Calculated properties

Q: What does r²SCAN give for a Re dopant on a Ta site in hexagonal TaB2 [No. 191]?
A: The q_Bader(Re) is 0.39 e, the atomic magnetic moment of rhenium is 0 μ_B, the relaxation volume is 0.8 Å³ and the shortest Re-B interatomic distance is 2.21 angstrom.

Task: estimate the GGA-PBEsol result for As substituting for Si at the Σ9 (221)[1-10] symmetric tilt grain boundary in diamond-cubic Si (q = +1, 1 solute atom per 1.33 nm²) (remark: not checked against measurements; no finite-size charge correction).
Answer: E_seg,min (from a bulk Si substitutional site, negative if bound) -0.12 eV

Task: estimate the PBEsol on HSE06 geometries result for substitutional Cu in diamond-cubic Ge (at the measured lattice, charge -2, spin 1/2, about Cs symmetry, nucleus: Ge with 1 Cu at 2.35 Å and 3 Ge at 2.44 to 2.46 Å, with the most spin) (remark: probably depends on the cell's size; sensitive to the k-mesh; the isotropic part lacks core polarization).
Answer: isotropic component of the germanium-73 hyperfine tensor -57.5 MHz and anisotropic ⁷³Ge hyperfine coupling constant b (A∥ = a + 2b) -6.10 MHz

Task: estimate the RPBE//r2SCAN+rVV10 result for the reaction (O)2InMe* + H2O → (O)2In(OH)* + CH4 (co-reactant's ligand exchange; following O-H* + InMe3 → O-InMe2* + CH4 and then O-H* + O-InMe2* → (O)2InMe* + CH4; the grafted In is bonded to three O of the surface) on hydroxylated bixbyite In2O3(111) with 3.4×10¹⁴ cm⁻² bridging OH groups (periodic surface cell, 1.78 nm²) (remark: not checked against measurements).
Answer: binding energy before reaction (negative if bound) -0.20 eV, ΔE_rxn from the separated reactants to the separated products -0.24 eV, energy of reaction from isolated reactants to adsorbed products, before any product desorbs -0.07 eV and E_des of the gaseous product -0.17 eV